DFT results

CdZnSSe [Pmn21], (100) slab, 6.1 Å slab by PBEsol => E_vac − E_CBM 3.87 eV
AgGaP2Se6 [P-31c], 2D form, 1 ML by optPBE-vdW => E_vac − E_CBM 4.81 eV